{"formula": "AlMg₁₄Sb", "sg": "P6̄m2", "xc": "r²SCAN", "remark": "doubtful: the k-mesh, or the interpolation on it, may be too coarse", "unit-cell parameter a [Å]": 6.347, "unit-cell edge length c [Å]": 10.08}
{"formula": "VNbTaN₃", "sg": "P3m1", "case": "+1.2% biaxial strain in the (0001) plane", "xc": "GGA-PBE", "unit-cell parameter a [Å]": 2.936, "unit-cell edge length c [Å]": 8.399, "volumetric mass density [g cm⁻³]": 9.717, "mean nearest-neighbor separation [Å]": 2.182, "shortest bond length from Ta to its first coordination sphere [Å]": 2.221, "distance from Ta to its farthest first-shell neighbor [Å]": 2.227}